Compound & System & Functional & Remark & Result \\
\hline
gaseous ZnEt(nBu) & name: butyl(ethyl)zinc & ωB97X-D3(BJ) & - & Hirshfeld partial charge on zinc 0.47 e; Hirshfeld charge on the ethyl group -0.24 e; Hirshfeld charge on the butyl ligand -0.23 e \\
gaseous Zn(allyl)Me & name: (allyl)(methyl)zinc & ωB97X-D3(BJ) & - & Hirshfeld partial charge on zinc 0.49 e; Hirshfeld fragment charge q(allyl) -0.26 e; net Hirshfeld charge on the Me ligand -0.23 e \\
gaseous ZnMe(NCO) & name: (isocyanato)(methyl)zinc & ωB97X-D3(BJ) & - & Hirshfeld partial charge on zinc 0.60 e; net Hirshfeld charge on the Me ligand -0.19 e; Hirshfeld charge on the isocyanato ligand -0.42 e \\
gaseous ZnMe(GeH3)⁺ & doublet, cation of: (germyl)(methyl)zinc & ωB97X-D3(BJ) & - & Hirshfeld partial charge on zinc 0.55 e; net Hirshfeld charge on the Me ligand 0.10 e; Hirshfeld charge on the germyl ligand 0.35 e; Zn Hirshfeld spin population 0.15; Hirshfeld spin population ρ$_s$(CH₃) 0.39; Hirshfeld spin population on the germyl ligand 0.46 \\
gaseous Zn(OiPr)2⁻ & doublet, anion of: diisopropoxozinc & ωB97X-D3(BJ) & - & Hirshfeld partial charge on zinc 0.12 e; least positive Hirshfeld charge on one isopropoxo ligand -0.58 e; most positive Hirshfeld charge on one isopropoxo ligand -0.54 e; Zn Hirshfeld spin population 0.80; lowest Hirshfeld spin population on one isopropoxo ligand 0.07; highest Hirshfeld spin population on one isopropoxo ligand 0.13 \\
gaseous ZnEt2(NHMe2) & name: (dimethylamine)diethylzinc & ωB97X-D3(BJ) & - & Hirshfeld partial charge on zinc 0.41 e; Hirshfeld charge on each ethyl group -0.29 e; Hirshfeld charge on the dimethylamine ligand 0.18 e \\
gaseous ZnF(acac) & name: (acetylacetonato)fluorozinc & ωB97X-D3(BJ) & - & Hirshfeld partial charge on zinc 0.62 e; Hirshfeld partial charge on fluorine -0.41 e; Hirshfeld charge of the acetylacetonate ligand -0.21 e \\
gaseous ZnCl(Me-amd)⁺ & doublet, cation of: chloro(N,N'-dimethylacetamidinato)zinc & ωB97X-D3(BJ) & - & Hirshfeld partial charge on zinc 0.60 e; Hirshfeld partial charge on chlorine -0.25 e; Hirshfeld charge on the N,N'-dimethylacetamidinato ligand 0.65 e; Zn Hirshfeld spin population 0.01; Cl Hirshfeld spin population 0.00; Hirshfeld spin population on the N,N'-dimethylacetamidinato ligand 0.99 \\
gaseous ZnF⁺ & singlet, cation of: zinc monofluoride & ωB97X-D3(BJ) & - & Hirshfeld partial charge on zinc 1.24 e; Hirshfeld partial charge on fluorine -0.24 e \\
gaseous ZnEt(SH) & name: ethyl(sulfanyl)zinc & ωB97X-D3(BJ) & - & Hirshfeld partial charge on zinc 0.47 e; Hirshfeld charge on the ethyl group -0.21 e; sum of Hirshfeld atomic charges over the SH fragment -0.27 e \\
gaseous ZnCl(NH2)⁺ & doublet, cation of: amidochlorozinc & ωB97X-D3(BJ) & - & Hirshfeld partial charge on zinc 0.74 e; Hirshfeld partial charge on chlorine -0.15 e; Hirshfeld charge of the amido ligand 0.42 e; Zn Hirshfeld spin population 0.04; Cl Hirshfeld spin population 0.01; Hirshfeld-integrated spin density on the amide (NH2) ligand 0.95 \\
gaseous ZnCl(OAc)⁺ & doublet, rearranged, cation of: (acetato)chlorozinc & ωB97X-D3(BJ) & - & Hirshfeld partial charge on zinc 0.74 e; Hirshfeld partial charge on chlorine -0.17 e; Zn Hirshfeld spin population 0.00; Cl Hirshfeld spin population 0.00 \\
gaseous ZnHMe⁺ & doublet, cation of: hydrido(methyl)zinc & ωB97X-D3(BJ) & - & Hirshfeld partial charge on zinc 0.69 e; Hirshfeld net atomic charge of the lone H substituent at the central Zn -0.01 e; net Hirshfeld charge on the Me ligand 0.32 e; Zn Hirshfeld spin population 0.15; Hirshfeld spin density on the terminal H of the central Zn atom 0.15; Hirshfeld spin population ρ$_s$(CH₃) 0.70 \\
gaseous Zn(OH)(iPr-amd)⁻ & doublet, anion of: (N,N'-diisopropylacetamidinato)(hydroxo)zinc & ωB97X-D3(BJ) & the ion is at best metastable & Hirshfeld partial charge on zinc 0.05 e; q$_{Hirshfeld}$(OH) -0.47 e; Hirshfeld charge on the N,N'-diisopropylacetamidinato ligand -0.59 e; Zn Hirshfeld spin population 0.75; Hirshfeld spin population on the hydroxo ligand 0.09; Hirshfeld spin population on the N,N'-diisopropylacetamidinato ligand 0.16 \\
gaseous ZnCl2(CO)⁻ & doublet, anion of: carbonyldichlorozinc & ωB97X-D3(BJ) & - & Hirshfeld partial charge on zinc 0.34 e; net charge on each Cl atom from Hirshfeld population analysis -0.46 e; total Hirshfeld charge of the carbon monoxide ligand -0.42 e; Zn Hirshfeld spin population 0.18; Hirshfeld spin population on each Cl atom 0.02; Hirshfeld spin population on the carbonyl ligand 0.77 \\